Simulation summary

crystal  system  functional  remark  oxygen partial atomic charge (IAO scheme, ground state) [e]
SiO2 on Si3N4  O atom (bonded to 1 Si at 1.64 Å and 1 As at 1.83 Å with an angle of 110°; bonded to the added As; 0.9 Å into the amorphous Si3N4 from the interface) at a Si dangling bond (backed by two N and one O) with As in place of the Si (charge -1; spin moment 1 μB; 0.1 Å into the amorphous Si3N4 from the interface) in a stack  HSE06 hybrid DFT  one small model of the interface  -0.87
amorphous In₃GaZn₂O₈ capped with amorphous Al₂O₃  O atom (bonded to 3 Al at 1.77 to 1.87 Å; 2.5 Å from the defect's centre; 2.7 Å into the amorphous Al2O3 from the interface) at an O vacancy (charge 0; 3.3 Å into the amorphous Al2O3 from the interface) in a stack  HSE06 hybrid DFT  one small model of the interface  -0.89
4H-SiC(11-20) with an overlayer of SiO₂  O atom (bonded to 1 C at 1.48 Å and 1 Si at 1.70 Å with an angle of 119°; 2.6 Å from the defect's centre; 0.9 Å into the amorphous SiO2 from the interface) at an O vacancy (charge 0; 3.1 Å into the amorphous SiO2 from the interface) in a stack  HSE06 hybrid DFT  one small model of the interface  -0.65
model structure 3 for the SiO₂-on-Si(001) system  O atom (bonded to 2 Si at 1.60 Å with an angle of 156°; 3.2 Å from the defect's centre; 4.6 Å into the amorphous SiO2 from the other interface) at an O dangling bond (backed by one Si) with Cl in place of the O (charge 0; 5.5 Å into the amorphous SiO2 from the interface) in a stack  HSE06 hybrid DFT  one small model of the interface  -0.92
Al2O3 on As-terminated In0.5Ga0.5As(001)  O atom (bonded to 3 Al at 1.80 to 1.84 Å; 3.0 Å from the defect's centre; 1.8 Å into the amorphous Al2O3 from the interface) at an As dangling bond (backed by one Al, one Ga and one In) with O in place of the As (charge 0; 0.7 Å into the In0.5Ga0.5As from the interface) in a stack  HSE06 hybrid DFT  one small model of the interface; the alloy is an ordered stand-in  -0.89
HfO₂/SiO₂/Si₀.₇₅Ge₀.₂₅(001) (channel strained to Si)  O atom (bonded to 1 B at 1.33 Å and 1 Si at 1.66 Å with an angle of 136°; bonded to the added B; 0.2 Å into the Si0.75Ge0.25 from the Si0.75Ge0.25/SiO2 interface at the channel's lower face) at a Si dangling bond (backed by two Ge and one O) with B in place of the Si (charge 0; 0.9 Å into the Si0.75Ge0.25 from the Si0.75Ge0.25/SiO2 interface at the channel's lower face) in a stack  HSE06 hybrid DFT  one small model of the interface; the alloy is an ordered stand-in  -0.61
orthorhombic Hf₀.₅Zr₀.₅O₂(100)/amorphous SiO₂ stack  O atom (bonded to 1 Si at 1.63 Å, 1 Zr at 2.15 Å and 1 Hf at 2.24 Å; 2.8 Å from the defect's centre; at the interface) at an O vacancy (charge -2; 0.4 Å into the orthorhombic Hf0.5Zr0.5O2 from the interface) in a stack  HSE06 hybrid DFT  one small model of the interface; the alloy is an ordered stand-in  -0.86
Si4O5N2 on Si(001)  O atom (bonded to 2 Si at 1.62 to 1.64 Å with an angle of 136°; 2.7 Å from the defect's centre; 0.1 Å into the Si from the interface) at interstitial O (charge 0; 0.5 Å into the Si from the interface) in a stack  HSE06 hybrid DFT  one small model of the interface  -0.91
amorphous Al2O3 on β-Ga2O3(-201)  O atom (bonded to 3 Ga at 1.83 to 1.93 Å; 5.0 Å from the defect's centre; 5.7 Å into the β-Ga2O3 from the interface) at an O vacancy with added 2 H (charge +2; 2.4 Å into the β-Ga2O3 from the interface) in a stack  HSE06 hybrid DFT  one small model of the interface; the glass has partly ordered  -0.75
film of SiO₂ on (110) Si₀.₇₅Ge₀.₂₅ fully strained to Si  O atom (bonded to 2 Si at 1.62 Å with an angle of 141°; 2.0 Å from the defect's centre; 1.8 Å into the amorphous SiO2 from the interface) at a Si dangling bond (backed by two O and one Si) with added F (charge 0; 1.7 Å into the amorphous SiO2 from the interface) in a stack  HSE06 hybrid DFT  one small model of the interface  -0.91